1. Ag8Ge (100) [I4/mmm], 12.9 Å slab: hybrid DFT (HSE06) (remark: doubtful: it includes the strain energy of another functional's geometry) surface energy γ 0.88 J/m^2
2. La2Pd6B [P-3m1], (0001) surface, 5.3 Å film: HSE12s (remark: doubtful) electron work function 3.42 eV